the aqueous equilibrium [WO(OH)3(H2O)2] + HF ⇌ [WOF(OH)2(H2O)2] + H2O
functional: ωB97M-V/SMD//B3LYP-D4 with no outer waters
remark: not checked against measurements, and ωB97M-V/SMD's mean absolute error on binding constants is 8.1 log units
log_10 K (25 °C): 7.9
standard Gibbs energy of reaction (ΔrG°) at 25 °C: -45.3 kJ/mol